Calculated properties

According to DFT-PBEsol, Ga3InTe4 in #121 (remark: doubtful: the cell and its end members may not have kept one structure) has a mixing energy relative to InTe and GaTe in the I4/mcm structure of 28.38 meV per atom. According to DFT-r2SCAN, GaInTe2 in #23 (remark: doubtful: the cell and its end members may not have kept one structure) has a mixing energy relative to InTe and GaTe in the I4/mcm structure of 6.841 meV per atom.